Simulation summary

| Crystal | Space group | Theory | Volume per atom [Å3/atom] |
|---|---|---|---|
| CsRbPaF7 | Cmme | r2SCAN+rVV10 | 21.2 |
| TmAgTe2 | P3m1 | r2SCAN+rVV10 | 30.7 |